First-principles data

## Sc6GeSb2Se3 in C2/m
r²SCAN results
resistivity times mean free path along worst axis: 23.4 ×10⁻¹⁶ Ω m²